Computed values

At the r2SCAN level, an O atom (neighbours Ga at 1.94 Å (which has 3 O), Zn at 1.97 Å (4 O), In at 2.12 Å (5 O), Zn at 2.14 Å (4 O); 3.43 Å from the defect) at an O vacancy holding one H (charge 0; as H on metal; the missing O was bonded to 1 Ga and 2 Zn; nearest metals Ga at 1.9 Å, Zn at 1.9 Å, Zn at 2.2 Å, Zn at 3.4 Å and Ga at 3.8 Å) in InGaZnO4 in the amorphous phase (remark: not checked against measurements; a learned potential made the glass; it may ionize in a larger cell; this form is never the stable one in HSE06) shows a ¹⁷O isotropic hyperfine coupling constant of -118 MHz, a principal value of A(¹⁷O) with the smallest magnitude of -107 MHz, a ¹⁷O hyperfine coupling A_yy (intermediate-magnitude principal value) of -107 MHz and a principal ¹⁷O hyperfine coupling constant of largest magnitude of -139 MHz.